DFT results

* β-Si3N4(0001) with NH2 and NH coverages of 6.0 and 6.0 nm⁻², band of the antisymmetric N-H stretch of weakly hydrogen-bonded NH2 bonded to Si (4 modes per cell) at the reacting site after the step N-H* + MoF6 → N-MoF5* + HF, 1.5 nm² per periodic cell: rev-vdW-DF2 (remark: the product may have lower forms) mean length of the stretching bonds 1.019 Å
* α-cristobalite SiO2(101) with 4.9 single silanols per nm², band of the Si-C stretch of CH3 bonded to Si (mixed with the skeletal bend at Si bonded to C, two N and O; one mode per cell) at the reacting site after the step O-H* + SiMe2(NMe2)2 → O-SiMe(NMe2)2* + CH4, 1.6 nm² cell: DFT (PBEsol) (remark: the product may have lower forms) mean length of the stretching bonds 1.858 Å
* hydroxylated α-Al2O3(0001), with 15.3 bridging OH per nm², band of the O-H stretch of OH bonded to two Al (the lower in wavenumber of 2 such; one mode per cell) at the reacting site before the step O-H* + SiH2Cl2 → O-SiH2Cl* + HCl, 1.4 nm² cell: DFT (PBEsol) mean length of the stretching bonds 0.973 Å
* 2×1-reconstructed (100) face of germanium with one hydrogen atom chemisorbed on every dimer atom, band of the Ge-H stretch of GeH bonded to three Ge (one mode per cell) at the reacting site before the step Ge-H* + SiMe3(NMe2) → Ge-NMe2* + SiHMe3, 1.3 nm² per periodic cell: r2SCAN+rVV10 mean length of the stretching bonds 1.541 Å, Cartesian force constant between the bond's two atoms (along the bond) 15.0 eV/Å²
* pristine Si(001)(2×1), band of the Si-H stretch of SiH bonded to three Si (one mode per cell) at the reacting site after the step SiH3CH3(g) → SiH2CH3* + H* (at the two atoms of one dimer (bare Si and bare Si)), 2.4 nm² per periodic cell: r2SCAN+rVV10 (remark: the product may have lower forms) mean length of the stretching bonds 1.494 Å, Cartesian force constant between the bond's two atoms (along the bond) 16.0 eV/Å²
* Mo(110) (clean), band of the S-C stretch of CH2 bonded to C and S (mixed with the skeletal bend at Mo bonded to 10 Mo and S; one mode per cell) at the reacting site after the step EtSH → SEt* + H* (EtSH dissociates at a bond to H), 1.1 nm² per periodic cell: r2SCAN+rVV10 (remark: the product may have lower forms) mean length of the stretching bonds 1.849 Å, Cartesian force constant between the bond's two atoms (along the bond) 7.3 eV/Å², share of the named motion in the band 50 %
* AlN(10-10) with 1 ML NH2 atop surface Al and 1 ML H atop surface N (one per site), band of the antisymmetric N-H stretch of NH2 bonded to Al (one mode per cell) at the reacting site after the step N-H* + Hf(NEtMe)4 → N-Hf(NEtMe)3* + HNEtMe, 0.9 nm² per periodic cell: r2SCAN+rVV10 (remark: the product may have lower forms) mean length of the stretching bonds 1.012 Å
* fluorinated monoclinic HfO2(-111), with 18.3 F per nm², band of the Hf-F stretch of F bonded to Hf (6 modes per cell), 1.3 nm² per periodic cell: rev-vdW-DF2 mean length of the stretching bonds 1.900 Å
* clean GaN(0001)-2×2 with Ga adatoms, band of the Ga-H stretch of GaH bonded to three N (one mode per cell) at the reacting site after the step H2(g) → H* + H* (at an adatom and the nearest rest atom (bare Ga and bare Ga)), 1.0 nm² per periodic cell: rev-vdW-DF2 (remark: the product may have lower forms) mean length of the stretching bonds 1.563 Å
* bare Ru(0001), band of the C-H stretch of CH3 bonded to N (the highest in wavenumber of 5 such; one mode per cell) at the reacting site after the step Hf(NMe2)4 → Hf(NMe2)3* + NMe2*, 1.0 nm² cell: r2SCAN+rVV10 (remark: the product may have lower forms) mean length of the stretching bonds 1.090 Å, Cartesian force constant between the bond's two atoms (along the bond) 30.0 eV/Å²
* OH/4H-SiC(0001) (1 ML, Si on-top sites), band of the Si-O stretch of OH bonded to Si (mixed with the motion of the slab's own bonds; the higher in wavenumber of 2 such; one mode per cell), 1.0 nm² per periodic cell: r2SCAN+rVV10 (remark: an idealized termination) mean length of the stretching bonds 1.654 Å, Cartesian force constant between the bond's two atoms (along the bond) 23.5 eV/Å², share of the named motion in the band 69 %
* Si0.5Ge0.5(100)-(2×1) at 1 ML H coverage (one H on each dimer atom), band of the antisymmetric C-H stretch of CH3 bonded to N (the higher in wavenumber of 2 such; 3 modes per cell) at the reacting site after the step Si-H* + Hf(NMe2)4 → Si-Hf(NMe2)3* + HNMe2, 1.2 nm² per periodic cell: DFT (PBEsol) (remark: one random arrangement of the alloy; the product may have lower forms) mean length of the stretching bonds 1.103 Å